First-principles data

According to CCSD(T)//ωB97X-D3(BJ), dissociative electron capture by ReO to give Re + O⁻ in the gas phase (remark: not checked against measurements; some of this molecule's thresholds have a large triples correction; a ground state's spin is unsure; lacks the spin-orbit correction) has a thermochemical threshold at 0 K of 3.48 eV.
According to transition-state theory on r²SCAN+rVV10, the reaction O-H* + Ru(EtCp)2 → O-Ru(EtCp)* + EtCpH (Ru(EtCp)2 = bis(ethylcyclopentadienyl)ruthenium) at a full inhibitor layer of 3-hexyne (bound by hexyne + H* → C6H11*; 2.7 per nm²) on amorphous TiO₂ with 4.1 OH/nm² (1.46 nm² slab cell, gas phase at 10 Pa) (remark: not checked against measurements; an unconfirmed saddle; one patch of a glass that a learned potential made; with estimated vibrations) has a log₁₀ of the Arrhenius prefactor for the surface reaction starting from the adsorbed state, in s⁻¹, at 250 °C of 12.7 and a log10 of the surface reaction rate constant relative to the adsorbed state, k in s⁻¹, T = 250 °C of -19.3.
At the r²SCAN+rVV10 level, a 3-atom Cu cluster on bare bixbyite In2O3(111) (unreacted with the surface) (remark: this method missed its lab check) shows an energy of the heaped or upright form less the flat-lying form of 0.28 eV.
According to DFT-HSE06, an O-vacancy defect with 2 added H near the interface of amorphous SiO₂ on amorphous InGaZnO₄, model 2 (d_int = 1.8 Å (in a-SiO₂, from interface #2)) (remark: one site in one model; the passivant doesn't stay bonded at the defect; its depth differs with its charge; not checked against measurements) has a total binding energy with respect to 2 isolated H atoms (positive = stable), Fermi level at the a-InGaZnO₄ valence band edge of 9.65 eV and a binding energy of 2 H relative to free atoms (positive = bound), with the Fermi level at midgap of amorphous InGaZnO₄ of 7.03 eV.